Simulation summary

According to HISS, rhombohedral SnMnNa2I6 in R3 has a bulk modulus of 20 GPa.